First-principles data

With r²SCAN+rVV10, we obtain for the AbBcA BaCcB structure of bilayer α-In2Se3 with octahedral sides in and tetrahedral sides out (in-plane lattice strained +2% along both axes, site letters run upward, cations lowercase and anions uppercase) (remark: not checked against measurements) an interlayer spacing d (between the facing atomic planes) of 3.018 Å, a Δφ (electrostatic potential in vacuum, above minus below) of 17.2 mV, an interlayer shear mode frequency in the rigid-layer approximation of 13.1 1/cm, a rigid-layer compressional mode frequency of 21.7 1/cm, a difference in mean electrostatic potential at the atomic sites (upper layer minus lower) of 17.0 mV and an interlayer charge transfer (electrons moved from the lower to the upper layer) of -0.80 ×10¹² cm⁻².